Computed values

We ran PBE0-D3(BJ) on r2SCAN+rVV10 geometries on one Ar atom in a-TiSi$_2$O$_6$ (at one cell's bottleneck, in a ring of 3 Ti, 4 Si and 7 O atoms, centred 2.19 Å from the nearest atom of the undisturbed glass, closest contact Ar to O 2.59 Å) (remark: not checked against measurements; a learned potential made the glass; counted from a lower form of the glass) and found that its migration energy E$_m$ (deepest site to the peak of the lowest-barrier path across the glass) is 1.49 eV.

We ran rev-vdW-DF2 on r2SCAN+rVV10 geometries on one H2 molecule in a-LaAlO$_3$ (at one cell's bottleneck, in a ring of 2 Al, 2 La and 4 O atoms, centred 1.13 Å from the nearest atom of the undisturbed glass, closest contact H to O 1.87 Å) (remark: not checked against measurements; a learned potential made the glass; bonds of the glass change; for the intact gas, which may also react with the glass; a lower site may be missing) and found that its migration energy E$_m$ (deepest site to the peak of the lowest-barrier path across the glass) is 1.16 eV.

When one Xe atom in amorphous SiBCN containing 8 atomic percent hydrogen (modeled as Si$_{28}$B$_{24}$N$_{54}$C$_8$H$_{10}$) is calculated with PBE0-D3(BJ) on r2SCAN+rVV10 geometries (remark: not checked against measurements; the glass is a bond-switching model; in some cells counted from a lower form of the glass, or what the saddle joins is unconfirmed, or a structure isn't fully relaxed, or the barrier is only a lower bound for its path, or one of the path's saddles is unconfirmed, so the barrier may be too low), the median percolation barrier for diffusion through 5 glass cells, each measured from its deepest site is 3.31 eV.

We ran r2SCAN+rVV10 on one N2 molecule in amorphous La2Si2O7 (at one cell's bottleneck, in a ring of 2 La, 3 Si and 5 O atoms, centred 0.7 Å from the nearest atom of the undisturbed glass, closest contact N to O 2.47 Å) (remark: not checked against measurements; a learned potential made the glass; bonds of the glass change; a lower site may be missing) and found that its migration energy E$_m$ (deepest site to the peak of the lowest-barrier path across the glass) is 2.28 eV.